Calculated properties

PtTiTe3S (space group P3m1) by LDA => near-Fermi-level density of states (DOS, window half-width ≈ 0.2 eV) 0.792 states/eV per atom, spin polarisation near the Fermi level 25.82 %, largest on-site spin moment 0.183 Bohr magnetons
Ga3AlP2Sb2 (space group P3m1, #156) by PBEsol => near-Fermi-level density of states (DOS, window half-width ≈ 0.2 eV) 0.050 states/eV per atom, modulus of rigidity (Hill average) 35.01 GPa, Hill Young's modulus E_H 88.58 GPa, stiffness matrix element C11 110.2 GPa, stiffness matrix element C12 41.65 GPa, stiffness matrix element C13 29.80 GPa